| Crystal | Space group | System | Theory | Remark | Result |
|---|---|---|---|---|---|
| IrMnNiV | Pmmm | - | DFT (r2SCAN) | doubtful | longest Ir–X distance (X = first-shell neighbor) 2.645 angstrom |
| MoIr5 | Cmmm | at 8 GPa | DFT (r2SCAN) | - | longest Ir–X distance (X = first-shell neighbor) 2.799 angstrom; volumetric change -2.090 % |